With DFT-PBE, we obtain for Zr2HfSiO8 in #35 a ρ_calc of 6.155 g/cm³, an avg. NN distance r_NN of 1.939 Å, a lattice parameter along the a axis of 6.657 Å, a b lattice parameter of 6.684 Å, a length of lattice vector c of 6.269 Å and a ⟨d_NN⟩ (Hf site, 6-fold coordination) of 2.085 Å.
Calculations on Lu2ScInN4 in #119 with DFT (r2SCAN) yield a ρ_calc of 9.169 g/cm³, an avg. NN distance r_NN of 2.304 Å, a lattice parameter along the a axis of 4.686 Å, a length of lattice vector c of 9.331 Å and a ⟨d_NN⟩ (Lu site, 6-fold coordination) of 2.344 Å.